PW91 gives the (11-20) surface of GeSi3 (R3m) (7.8 Å film, hydrogen-capped) (remark: doubtful: it includes the strain energy of another functional's geometry) a surface energy relative to the bulk and H2 molecules of 0.162 J/m². DFT (r2SCAN) predicts that a neutral Al vacancy defect in rhombohedral InAlO₃ (R3m, No. 160) (35-atom cell, μ_i = μ_i(pure element)) (remark: doubtful: it includes the strain energy of another functional's geometry) has a formation energy of 11.43 eV.